CdSbS2Br [C2/m], neutral Sb vacancy, 30-atom cell | GGA-PBE | calculated widest gap in the density of states around E_F: 1.254 eV | calculated E_LUMO − E_HOMO: 0.000 eV
cobalt(111) surface [Fm-3m], 10.2 Å thin film | SevenNet-l3i5 (machine-learned potential) | E_surf: 2.00 J m-2 [measured: Co (Fm-3m): mean surface energy 2.282 J/m² (high temperature, near melting point)]
scandium indium gallium oxide (ScIn2GaO6) [R3] | WC | harmonic mean of the directional hole effective masses: 1.579 m₀ | alloy formation enthalpy from the R3 parent compounds ScIn3O6 and ScGa3O6: 13.58 meV per atom
rock-salt CsCl [Fm-3m], Te substituting for Cl, 1 in 16 | GGA-PBEsol | calculated widest gap in the density of states around E_F: 3.272 eV | calculated E_LUMO − E_HOMO: 0.000 eV [measured: undoped CsCl (Pm-3m): band gap 8.1 eV]
B2 OsHf(110) surface, 4.6 Å thin film | GGA-PBE | calculated band-gap energy: 0.00 eV
Li-Pd-Al compound LiPdAl2 [Fm-3m] | DFT-LDA | average DOS within approximately ±0.4 eV of the Fermi level: 0.211 states/eV per atom
magnesium cadmium zinc sulfide (MgCd2ZnS4) [Amm2] | GGA-PBE | average electron effective mass: 0.19 m₀
copper indium aluminum oxide (Cu2InAlO4) [P-3m1], (10-10) facet, 10.8 Å thin film | r2SCAN+rVV10 | E_surf: 0.79 J m-2
TiMg2GeO6 [R3], neutral Ge-on-Mg antisite (Ge_Mg) (site 1 of 2), supercell of 40 atoms | DFT-LDA | calculated widest gap in the density of states around E_F: 1.703 eV | calculated E_LUMO − E_HOMO: 1.317 eV
AsSbSeTe2 [R3m], 2D sheet, 2 layers thick | PBE+D3(BJ) | cleavage energy: 0.47 J m-2
Cr2CO(11-20) surface [P-6m2], 6.8 Å thin film | AM05 (remark: doubtful) | calculated band-gap energy: 0.00 eV
ordered Hf0.5Ti0.5Si2 [Amm2], neutral Ti-on-Si antisite (Ti_Si) (site 1 of 4), supercell of 30 atoms | GGA-PBEsol | average DOS within approximately ±0.4 eV of the Fermi level: 0.292 states/eV per atom
SeS2 [C2] | PBE+D3(BJ) | mean atomic volume: 23.7 Å3/atom
hafnium zirconium selenide (Hf2ZrSe6) [P-31m], 2D sheet, 3 layers thick | PBE0@PBE | ionisation energy: 6.25 eV
titanium orthosilicate [Cmmm] | HSE | calculated band-gap energy: 2.67 eV
TaNbO3 [Cm] | GGA-PBEsol | lattice parameter a: 11.68 angstrom | lattice constant b: 2.819 angstrom | lattice parameter c: 7.462 angstrom | crystal density: 9.450 g/cm³ | average nearest-neighbor distance ⟨d_NN⟩: 2.075 angstrom | cell angle beta (conventional cell): 112.9 degrees
AuSn2Sb2 [Aea2], (100) surface, 13.1 Å film | GGA-PBEsol | work function Φ: 4.25 eV
Pd-Pt-Ni compound Pd2PtNi12 [C2/m] | EAM (force field) | polycrystalline shear modulus in the Voigt-Reuss-Hill approximation: 66.01 GPa | VRH Young's modulus: 175.8 GPa | maximum zone-centre phonon frequency ω_max of the modelled cell: 299.0 cm⁻¹ | alloy formation enthalpy from the R-3m parent compounds PdNi4 and PtNi4: 12.30 meV per atom | Poisson's ratio (Hill): 0.332 | longitudinal acoustic velocity (polycrystalline average): 5.006 km s⁻¹
BiSnSbS4, neutral S vacancy (V_S) (next to 3 Bi) in a sheet, supercell of 28 atoms | PBE0@PBE (remark: doubtful) | ionisation energy: 5.70 eV
Ru-Fe-Ni compound RuFe2Ni3 [P4/mmm], (110) facet, 3.5 Å thin film | GGA-PBEsol | average DOS within approximately ±0.2 eV of the Fermi level: 1.286 states/eV per atom | spin polarisation in the vicinity of the Fermi level: -38.31 % | largest local spin magnetic moment μ_spin: 2.892 Bohr magnetons
Ga2AlAs2Sb [Pmn21], Ge substituting for Sb, 1 in 4 | PBE+D3(BJ) | calculated widest gap in the density of states around E_F: 0.411 eV | calculated E_LUMO − E_HOMO: 0.000 eV
TiCrCN [R3m] | GGA-PBEsol (remark: not the ground state) | mean atomic volume: 8.9 Å3/atom
rubidium oxide (RbO) [Immm] | GGA-PBE | calculated minimum direct band gap: 1.830 eV
perovskite potassium magnesium hydride, Ba atom occupying a K lattice site (Ba_K), 1/8 substitution | GGA-PBEsol (remark: doubtful) | net spin magnetization integrated over the cell: 0.304 Bohr magnetons | largest local spin magnetic moment μ_spin: 0.008 Bohr magnetons